Calculations on PdAlSn [F-43m] with PET-OMAD-S (machine-learned potential) yield a lowest optical phonon at the zone centre (negative if imaginary) of 175.4 cm⁻¹.

With r2SCAN meta-GGA, we obtain for Mn₃MgSeSTe₂ [Pm] (remark: not the ground state) a lowest optical phonon at the zone centre (negative if imaginary) of 37.61 cm⁻¹.